Simulation summary

| Compound | Space group | Case | Functional | Remark | Result |
|---|---|---|---|---|---|
| AgTa2Sb3 | P-4m2 | neutral Sb vacancy defect (Vac_Sb) (8-fold site), supercell size: 24 atoms | r2SCAN | - | electronic density of states near the Fermi level (within about 0.4 eV) 0.615 states/eV per atom |
| SiGe | Iba2 | - | PBE | - | electronic density of states near the Fermi level (within about 0.4 eV) 0.153 states/eV per atom; mixing enthalpy (reference states: Si and Ge, both in space group Ia-3) 30.70 meV per atom |
| diamond-cubic Ge | - | substitutional B dopant (B_Ge), 1 of 32 replaced | LDA | - | electronic density of states near the Fermi level (within about 0.4 eV) 0.136 states/eV per atom |
| NbS2 | - | two-dimensional crystal | r2SCAN | doubtful | electronic density of states near the Fermi level (within about 0.4 eV) 0.669 states/eV per atom |
| ZrTiSi2 | Pmc2_1 | substitutional Hf impurity at the Zr site (Hf_Zr), with 25% hafnium | rSCAN | - | electronic density of states near the Fermi level (within about 0.4 eV) 0.341 states/eV per atom |
| Mg2SnP2 | P-4m2 | - | PW91 | - | electronic density of states near the Fermi level (within about 0.4 eV) 0.429 states/eV per atom |
| TaSi3C4 | P3m1 | - | r2SCAN+rVV10 | - | electronic density of states near the Fermi level (within about 0.4 eV) 0.241 states/eV per atom |
| Mn | Fm-3m | substitutional Mo dopant (Mo_Mn), with 6.25% molybdenum | PBE | doubtful: the cells may be in different spin or electronic states, so their differences needn't come from the stated change | electronic density of states near the Fermi level (within about 0.4 eV) 1.440 states/eV per atom; electron spin polarization in an energy window around E_F 2.39 %; net spin magnetisation per cell 5.449 μB; largest on-site spin moment 1.585 μB |